DFT results

- MnFeSi2 (space group P4/mmm): PBEsol+DMFT largest paramagnetic-state d-shell local moment at long times 0.323 μB, largest instantaneous d-shell moment m_inst 1.781 μB